Calculated properties

Crystal; Symmetry; Method; Result
PuAu2Si2; #139; r²SCAN; density of electronic states at ε_F 0.68 per eV per atom
Sr2Au4InGe3; #115; r²SCAN; "mean Bader charge on strontium atoms 1.45 e; mean Bader charge on gold atoms -0.88 e; mean Bader charge on indium atoms 0.48 e; mean Bader charge on germanium atoms 0.05 e"
C11H17Br2N3Zn; #2; r²SCAN+rVV10 shifted to the HSE06 gap; "static index of refraction (electronic only) 1.76; high-frequency relative permittivity 3.08; RI at 589 nm 1.80; Δn(λ → ∞) 0.213; refractive-index anisotropy at 589 nm 0.252; Abbe number (ν_d) 23"
Sc5TiRu6; #65; r²SCAN; "mean Sc Bader volume 9.9 Å³; mean Ti Bader volume 9.8 Å³; mean Ru Bader volume 22.0 Å³"
Hf3Zr3IrSb2; #189; r²SCAN; "imaginary part of the interband dielectric function at 3 eV 11; imaginary part of the interband dielectric function at 5 eV 11"
AlB2-type BaGa2; -; r²SCAN; "Fermi-level DOS projected onto Ba 5d orbitals (per eV per Ba atom) 0.57; Fermi-level DOS projected onto Ga 4s orbitals (per eV per Ga atom) 0.006; Fermi-level DOS projected onto Ga 4p orbitals (per eV per Ga atom) 0.58"
RbHTeOF4; #15; r²SCAN; stiffness coefficient c46 0.5 GPa
YRh3Zn2; #191; r²SCAN; "imaginary part of the interband dielectric function at 3 eV 10; imaginary part of the interband dielectric function at 5 eV 5.7"